Computed values

Formula, Space group, System, Functional, Remark, Result
a free-standing (101) film of 8 cation layers cut from polar orthorhombic (Pca21) HfO2, -, "polar axis c, with 1 × (Cl⁻ added on the positive face and H⁺ added on the negative face) per 36 Å² cell", PBEsol on r2SCAN+rVV10 geometries, not checked against measurements; the bare film is only metastable, "reaction energy relative to the bare film per pair of charges added to the surfaces, with uptake of HCl (negative if favorable) -3.616 eV"
antipolar o-Hf0.5Zr0.5O2 (Pbca) with 6.25% Ho cation substitution compensated by 1.56% vacancies on the O sublattice, -, "fully relaxed Hf15Zr15Ho2O63 supercell, one special quasi-random structure", r2SCAN+rVV10, -, CN_eff(O) 3.4; average bond length of O 2.142 angstrom
NiSi2, Fm-3m, "vacancy-mediated Sn diffusion, on the Si sublattice, in a pair with one Si vacancy", DFT-r2SCAN, not checked against measurements; an upper bound; activation energies built on it missed their lab check, activation energy for migration in three dimensions 1.48 eV; energy of the highest solute–vacancy exchange transition state above the lowest-energy solute–vacancy pair 0.81 eV
near-interface V_O–Cl defect in the o-HfO2(100)/a-SiO2 stack, -, located 0.7 Å inside the orthorhombic HfO2 layer from interface 1, DFT-HSE06, one site in one model, "integrated spin density in charge state 0 1 Bohr magnetons; nearest-neighbour distance of the Cl atom (Cl–Hf), q = 0 2.413 angstrom; IAO charge of the Cl atom, charge state 0 -0.15 e; largest local magnetic moment by Hirshfeld analysis, on Hf, charge state 0 0.30 Bohr magnetons"
product complex of the gas-phase ligand exchange TiHCpCl2 + SiH4 → TiH2CpCl + SiH3Cl, -, spin singlet, ωB97X-D3(BJ), -, Ti-Cl internuclear distance for the bond broken in going from reactants to products 4.22 angstrom; Mayer bond order (MBO) of the Ti–Cl bond cleaved during the reaction 0.05; Si-H internuclear distance for the bond broken in going from reactants to products 1.75 angstrom; Mayer bond order (MBO) of the Si–H bond cleaved during the reaction 0.39; Ti–H distance (bond formed in the reaction) 1.73 angstrom; Ti-H Mayer bond order (bond formed by the reaction) 0.54
cluster of 6 Re atoms on the clean β-Si3N4(0001) surface, -, lowest-energy 3D or upright configuration, r2SCAN+rVV10, "the surface is metastable, as it has a lower form", "minimum Re-Re interatomic distance in the cluster 2.24 angstrom; d_min(N_surf) 1.99 angstrom; net Bader charge of the cluster 1.99 e; cluster-projected net spin moment, Hirshfeld scheme 0.6 Bohr magnetons; adhesion energy relative to the free cluster frozen in its supported geometry (positive = bound) 19.67 eV"
amorphous In-Ga oxide (In:Ga = 1:5), -, "In atom (neighbours O at 2.09, 2.10, 2.11 and 2.54 Å; nearest metal Ga at 3.17 Å; 1.84 Å from the defect) with the most spin in its sphere at an O vacancy with one H 3.9 Å away (charge 0; as H on metal; the missing O was bonded to 1 In and 2 Ga; the metals nearest to the vacant site are Ga at 1.8 Å, In at 1.8 Å, Ga at 2.3 Å, In at 3.3 Å and Ga at 3.5 Å)", HSE06 on r2SCAN geometries, not checked against measurements; a learned potential made the glass; this method's Ga and In couplings were 30 to 70% too small in two measured radicals; the isotropic part lacks core polarization; this form is never the stable one in HSE06, ¹¹⁵In Fermi contact hyperfine coupling 2849 MHz; ¹¹⁵In HFCC (smallest-magnitude principal component) 2772 MHz; second-strongest principal hyperfine coupling to the indium-115 nucleus 2774 MHz; largest-magnitude eigenvalue of the In-115 hyperfine matrix 3002 MHz
polar Pca2_1 HfO2(001) slab between two RuAl(110) electrodes held at the same potential, -, "8 cation planes thick, CsCl-type RuAl strained to fit the film, abrupt single-domain model, polarization counted from cubic fluorite, polarized from bottom to top, with one O moved from the film's outermost layer into the electrode at the bottom interface, one per 79 Å², neutral cell", r2SCAN+rVV10, not checked against measurements, "defect-to-bottom-electrode electron transfer (Bader, electrode atoms only) -0.44; electron donation from the defect to the top electrode (TE) atoms by Bader partitioning 0.11; Bader charge on the moved O atom -1.41 e; depth of the moved O inside the electrode, from its first metal plane 0.96 angstrom"
Al(Me-amd)Cl2 adsorbed on Al-terminated θ-CuAl2(001), -, "Me-amd: N,N'-dimethylacetamidinate", rev-vdW-DF2, this method missed its lab check on binding energies, "adsorption Gibbs free energy ΔG_ads(T, p) at T = 300 °C and p = 10 Pa, harmonic approximation 0.14 eV"
In-Zn-O in the amorphous phase (In:Zn at. ratio 5:1), -, "In atom (bonded to 6 O at 2.11 to 2.38 Å), defect-free, melt-quenched sample 7", DFT-r2SCAN, "such values missed their lab check, which had only other elements; a learned potential made the glass", ¹¹⁵In C_Q -218 MHz; quadrupolar asymmetry parameter ηQ 0.24
In-Ga-O in the amorphous phase (In:Ga at. ratio 2:1), -, "O atom (bonded to 2 In and 2 Ga; 3.97 Å from the defect) at an O vacancy holding one H (charge -1; as H on metal; the missing O was bonded to 2 In and 1 Ga; nearest metals Ga at 1.9 Å, In at 2.1 Å, In at 2.3 Å, In at 3.2 Å and Ga at 3.3 Å)", LAK on r2SCAN geometries, "such values missed their lab check; a learned potential made the glass; metals trap two of the electrons, and in HSE06 such forms are almost never as stable as charge +1", ¹⁷O QCC (C_Q) -1.76 MHz
Si(110) with an overlayer of SiO2, -, Si atom (bonded to 3 Si at 2.33 to 2.36 Å; 2.2 Å from the defect's centre; 2.9 Å into the Si from the interface) at a Si vacancy (charge -1; spin moment 1 μB; 2.9 Å into the Si from the interface) in a stack, PBEsol ΔSCF on HSE06 geometries, atoms' shifts narrowly missed their lab check; one small model of the interface; the frozen core made Si's shifts 12% too large in test molecules, "initial-state part of the defect-induced Si 2p BE shift (same atom, with vs. without the defect) -0.48 eV; final-state contribution to the Si 2p core-level shift relative to the same atom without the defect -0.40 eV"
"Sc,Cl-codoped polar orthorhombic ZrO2 (Pca2₁) with Sc on 6.25% of cation sites and Cl on 3.12% of anion sites", -, "fully relaxed, one Zr30Sc2O62Cl2 special quasirandom structure (SQS), single-domain, x_1 along the long axis and x_3 along P, with P referenced to fluorite", DFT-r2SCAN, not checked against measurements, C44 79 GPa; C55 76 GPa; C66 111 GPa
polar orthorhombic (Pca21) HfO2 with Lu on 6.25% of the cation sites and compensating vacancies on 1.56% of the O sites, -, "(001) film at +2% biaxial strain, one quasi-random Hf30Lu2O63 cell", DFT (LDA), not checked against measurements, a-axis lattice parameter 5.292 angstrom; cell parameter b 5.087 angstrom; c-axis lattice constant 4.956 angstrom
amorphous In-Ga oxide (In:Ga = 1:1), -, "O atom (bonded to 3 In and 1 Ga; 3.43 Å from the defect) at interstitial H (charge +1; as a hydroxyl; nearest metals Ga at 2.5 Å, In at 2.7 Å, In at 2.7 Å, Ga at 2.8 Å and In at 3.1 Å)", DFT-r2SCAN, "such values missed their lab check; a learned potential made the glass; the sign means little, as η is near 1", ¹⁷O QCC (C_Q) -2.23 MHz; quadrupolar asymmetry parameter ηQ 0.92
amorphous Al2O3 with 7.2 OH per nm², -, "C atom (in a molecule with no bond to the surface; bonded to 3 H and C; one of 3 alike) of intact adsorbed (2,4-dimethylpentadienyl)(ethylcyclopentadienyl)ruthenium, coverage 0.90 per nm²", HSE06 ΔSCF on r2SCAN+rVV10 geometries, "its lab check passed, but had no case like this; one small patch, and a learned potential made the glass; the surface is metastable, as it has a lower form", "C 1s BE (vs. E_vac of the adsorbate-free surface, one-point calibration to experiment) 289.80 eV"
InSb (space group F-43m) doped with 4.5×10²⁰ cm⁻³ Mg occupying 3.12% of the In sublattice, -, "neutral dopant repeated periodically, cell clamped at the dopant-free r2SCAN+rVV10 lattice, SO coupling ignored", TASK on r2SCAN geometries, the same calculation in HSE06 missed its lab check, band-filling shift of the absorption edge for as many holes in the rigid bands of the dopant-free host 0.407 eV; rigid-band optical mass of the undoped host at the same hole density 0.362 mₑ; unscreened plasma energy Ep for an equal density of holes in the frozen band structure of the undoped crystal 1.31 eV
amorphous indium gallium zinc oxide with an atomic ratio of In:Ga:Zn = 2:1:1, -, "O atom (bonded to 2 In and 1 Ga; 3.41 Å from the defect) at an O vacancy with one H 2.3 Å away (charge -1; as H on metal; the missing O was bonded to 1 In and 2 Ga; the metals nearest to the vacant site are Ga at 1.7 Å, In at 1.7 Å, Ga at 2.2 Å, Zn at 3.2 Å and In at 3.2 Å)", HSE06 on r2SCAN geometries, "such values missed their lab check; a learned potential made the glass; it may ionize in a larger cell; metals trap two of the electrons, and in HSE06 such forms are almost never as stable as charge +1; the sign means little, as η is near 1", ¹⁷O QCC (C_Q) 4.92 MHz
"monolayer of In2S2Se adopting the α-In2Se3 structure, layer sequence Se–In–S–In–S from top to bottom", -, "polar AbBaC form in the polar form's cell, polar form meaning the one with the fourfold metal on the bottom side", r2SCAN+rVV10, not checked against measurements, energy relative to the polar form 5.47 meV per 5-atom cell
intermediate of the gas-phase reaction Ru(C2H5)Cp(CO)2 + Si(O)(OSiH3)2 → Ru(OSi(OSiH3)2(CH2CH3))Cp(CO)2, -, "singlet, in which the incoming O or N is bound to a CO's carbon; second reactant: a molecular model of a silanone, which is an Si=O; surface modeled: silica", PW6B95-D3(BJ)//ωB97X-D3(BJ), not checked against measurements, "enthalpy minus the summed enthalpies of the isolated reactants, all at 298 K -119.6 kJ mol⁻¹"
polar orthorhombic (Pca21) Hf0.5Zr0.5O2 with Sn on 6.25% of the cation sites, -, "(111) epitaxial film, biaxial strain of -2%, alloy modelled by one Hf15Zr15Sn2O64 SQS, spatially uniform switching by oxygen transit through the metal planes, via Pbcm", DFT (LDA), the same calculation in r2SCAN+rVV10 missed its lab check; real films switch at far lower fields, "intrinsic coercive field for forward switching, from the steepest slope of the energy path 17.4 MV/cm; ideal coercive field from the steepest point of the switching energy profile, backward 16.4 MV/cm"
α-cristobalite SiO2(101) with 4.9 single silanols per nm², -, "band of the torsion of OH bonded to Si (one mode per cell) at the reacting site before the step O-HfCl(OH)2* + H2O → O-Hf(OH)3* + HCl (earlier: HfCl4 binds at O-H and loses Cl as HCl, then H2O replaces the grafted group's Cl with OH, releasing HCl (twice)), 1.6 nm² cell", DFT-PBEsol, not checked against measurements, "integrated IR absorption intensity per cell, polarised along the surface normal 12 km/mol"
amorphous InGaZnO4 (cooled at 3 K/ps), -, "Zn atom (bonded to 3 O; to 4 O without the defect; 1.64 Å from the defect) at an O vacancy (charge 0; the missing O was bonded to 1 In, 1 Ga and 1 Zn; nearest metals Ga at 1.6 Å, Zn at 1.6 Å, In at 1.9 Å, Ga at 3.5 Å and Ga at 3.6 Å)", DFT-r2SCAN, not checked against measurements; a learned potential made the glass; with the core hole its sign may differ, initial-state Zn 1s binding energy relative to the average for zinc in the defect-free film 0.83 eV; initial-state ΔBE(Zn 1s) vs. the same atom without the defect 1.08 eV
wurtzite GaN, P63mc, "interstitial W, charge +1, spin 1/2, about Cs symmetry, nucleus: Ga with 2 N at 1.87 to 1.89 Å and 1 W at 2.34 Å, 2.34 Å from the atom with the most spin, mean of 2 alike", DFT-HSE06, the isotropic part lacks core polarization, smallest-magnitude principal value of the ⁶⁹Ga hyperfine tensor 75.8 MHz; intermediate-magnitude principal value of the ⁶⁹Ga hyperfine tensor 78.9 MHz; ⁶⁹Ga A-tensor eigenvalue of largest magnitude 122 MHz